Calculated properties

crystal	space group	case	method	remark	D(E) averaged from about 0.4 eV below to about 0.4 eV above E_F [states/eV per atom]
WPt6Au	#123	-	MS-B86bl	-	0.725
Nb4Ir5	I4/mmm	-	r²SCAN+SOC	doubtful: the cell's symmetry or starting geometry may have kept it from a lower structure	0.676
NbWGeSi3	#99	-	HISS	-	0.185
ScHfPd4Ga2	#187	-	DFT-LDA	-	0.542
Sc3S4	#65	Bi_Sc (site 2 of 2), 1-in-12 replacement	GGA-PBEsol	-	0.302
TiNbCAs	#187	-	r²SCAN-L	-	0.339
Z phase (NbCrN)	-	In_Cr, 1-in-8 replacement	HSE	-	0.306
Hf2Ga2Al	#43	neutral Al_Hf, periodic cell with 30 atoms	HSE12s	-	0.375
T2-Ta5B2Si	-	neutral Si_B, periodic cell with 32 atoms	r²SCAN	-	0.278
FeAl6	#63	Sc_Al (site 2 of 3), 1-in-24 replacement	HSE	-	0.248
Sr4PSe2	#63	As_P, 1-in-6 replacement	HSE	-	0.372
CuSbSnS4	#74	-	r²SCAN+rVV10+SOC	-	0.217